First-principles data

## Ca2Sc6S9 (space group P-31m)
r2SCAN+rVV10, from the optical spectrum results
free-carrier plasma energy: 3.40 eV